Calculations on trigonal ordered MgS0.25Se0.25Te0.5 (P3m1, trigonal) with MACE-MPA-0 (machine-learned potential) yield a bulk modulus B of 44 GPa. Calculations on tetragonal magnesium cadmium sulfide MgCd2S3 (I-4m2, tetragonal) with DFT (r2SCAN) yield a bulk modulus B of 61 GPa.